Li2Mg2Mo3O8 (space group #8), (100) surface / GGA-PBEsol (remark: may be polar) / surface energy 0.9 J/m2
LiFe2Ir4Ga (space group #123), (001) surface / r²SCAN / surface energy 2.1 J/m2
BiZnO3 (space group #146), (01-15) surface / r²SCAN / surface energy 0.5 J/m2
KBa3Zn3Al2Si18 (space group #195), (201) surface / r²SCAN / surface energy 0.9 J/m2
TaVC2 (space group #141), (001) surface / r²SCAN / surface energy 1.5 J/m2
KMo2O5 (space group #71), (001) surface / r²SCAN / surface energy 0.3 J/m2
Mg3Ni2 (space group #127), (221) surface, without spin polarization / r²SCAN / surface energy 1.2 J/m2
Zn2AlSbTe2 (space group #9), (33-1) surface / r2SCAN+rVV10 / surface energy 0.6 J/m2
Zr2Co3Al (space group #194), (20-21) surface / r²SCAN / surface energy 2.2 J/m2
AcBiO2Te (space group I4mm), (110) surface / r2SCAN+rVV10 / surface energy 0.9 J/m2
K2Mo9N12 (space group #162), (0001) surface / r²SCAN / surface energy 0.5 J/m2
1T-HfTe2 (space group P-3m1), (0001) surface / r2SCAN+D4 / surface energy 0.1 J/m2
Nb3WOs (space group #166), (10-10) surface / r²SCAN / surface energy 3.1 J/m2
PtTlPb (space group #127), (210) surface / r2SCAN+rVV10 / surface energy 0.7 J/m2
LaLuSe3 (space group #11), (100) surface / r2SCAN+rVV10 / surface energy 0.9 J/m2
KBaScMoO6 (space group #186), (10-10) surface / r²SCAN / surface energy 0.6 J/m2
CuV2O6 (space group P-1), (001) surface / r2SCAN+U / surface energy 0.1 J/m2
MnNiRh2Ga2 (space group #71), (100) surface / r²SCAN / surface energy 1.6 J/m2
Zr3Si4SbSe (space group #38), (001) surface / r²SCAN / surface energy 0.3 J/m2
Ag2Zr(SeO3)2F2 (space group #64), (021) surface / r²SCAN / surface energy 0.3 J/m2
Ba2MgGe2O7 (space group #113), (211) surface / r2SCAN+rVV10 / surface energy 1.2 J/m2
CrVO5 (space group P21/m), (10-1) surface / r2SCAN+U+rVV10 / surface energy 0.4 J/m2
Sr6HfO8 (space group #225), (100) surface / r²SCAN / surface energy 0.7 J/m2
Ni5B3 (space group #140), (101) surface, without spin polarization / r²SCAN / surface energy 2.3 J/m2